First-principles data

With PBEsol, we obtain for Al<sub>2</sub>NP (P3m1, trigonal) a B<sub>0</sub> of 117 GPa.

Calculations on AlWN<sub>2</sub> (P3m1, trigonal) with PBEsol yield a B<sub>0</sub> of 253 GPa.

With r2SCAN, we obtain for fcc lanthanum a B<sub>0</sub> of 22 GPa. In experiments on it, the bulk modulus is 24.8 GPa (fcc).

With PBEsol, we obtain for Al<sub>2</sub>CuTi (P4/mmm, tetragonal) a B<sub>0</sub> of 126 GPa.

Calculations on Al<sub>2</sub>RhNi (P4/mmm, tetragonal) with PBEsol yield a B<sub>0</sub> of 190 GPa.

Calculations on lutetium dihydride (LuH<sub>2</sub>) (Fm-3m, cubic) (on the lattice of LaH2) with r2SCAN yield a B<sub>0</sub> of 13 GPa.

Calculations on rock-salt strontium selenide with PBE yield a B<sub>0</sub> of 41 GPa. When SrSe (Fm-3m) is measured, the bulk modulus is 43 GPa (rock-salt).

With EAM (force field), we obtain for Mo<sub>2</sub>TaTi (P4mm, tetragonal) a B<sub>0</sub> of 199 GPa.

Calculations on La<sub>3</sub>K<sub>2</sub>CsS<sub>6</sub> (C2/m, monoclinic) with PET-OMAD-S (machine-learned potential) yield a B<sub>0</sub> of 38 GPa.

With PBEsol, we obtain for NbZrN (P3m1, trigonal) a B<sub>0</sub> of 212 GPa.

Calculations on SnGe (F-43m) (-1.6% biaxial strain in the (001) plane) with PBEsol yield a B<sub>0</sub> of 58 GPa.

With PET-OMAD-S (machine-learned potential), we obtain for VNb<sub>3</sub> (Fm-3m, cubic) a B<sub>0</sub> of 148 GPa.

Calculations on Al<sub>2</sub>GaAsSb<sub>2</sub> (I-4m2, tetragonal) with PET-OMAD-S+D3(BJ) (machine-learned potential) yield a B<sub>0</sub> of 60 GPa.

Calculations on D03 Mg<sub>3</sub>La with PBEsol yield a B<sub>0</sub> of 40 GPa.

Calculations on BiCs (P4/mmm, tetragonal) with PET-OMAD-S (machine-learned potential) yield a B<sub>0</sub> of 22 GPa.

With PBEsol, we obtain for WNb (Pm-3m) a B<sub>0</sub> of 252 GPa.